Computed values

compound; space group; theory; formation energy from the elements [eV/atom]
PbNi2Lu; Fm-3m; r²SCAN; -0.26
Na2Sm3O10B3; Cm; r²SCAN; -3.04